Computed values

We ran transition-state theory on HSE06-D3(BJ)//r2SCAN+rVV10 on the reaction O-H* + Ru(EtCp)(dmpd) → O-Ru(EtCp)* + Hdmpd (Ru(EtCp)(dmpd) = (2,4-dimethylpentadienyl)(ethylcyclopentadienyl)ruthenium) at a full inhibitor layer of butylphosphonic acid (bound by BuPO3H2 + OH* → PC4H10O3* + H2O; 3.4 per nm²), less one molecule per cell, on amorphous SiO2 with 4.1 OH per nm² (1.45 nm² cell, gas at 10 Pa) (remark: not checked against measurements; an unconfirmed saddle; one patch of a glass that a learned potential made; the slab has a lower form; with estimated vibrations) and found that its log10[k(250 °C)/s⁻¹] for the adsorbed precursor state reacting is -4.8.
When the reaction [C4H10N]H* + Hf(NMe2)4 → [C4H10N]Hf(NMe2)3* + HNMe2 (Hf(NMe2)4 = tetrakis(dimethylamido)hafnium) at a full inhibitor layer of butylamine (bound by BuNH2 → C4H11N*; 1.7 per nm²) on amorphous Si3N4, surface groups: 4.3 NH2/nm² + 4.3 NH/nm² (cell footprint 1.16 nm², gas pressure set to 10 Pa) is calculated with transition-state theory on optB88-vdW//r2SCAN+rVV10 (remark: not checked against measurements; an unconfirmed saddle; its edge-sharing tetrahedra may be unusually reactive; one patch of a glass that a learned potential made; other bonds change too; the slab has a lower form; with estimated vibrations), the log10[k(250 °C)/s⁻¹] for the adsorbed precursor state reacting is 5.2.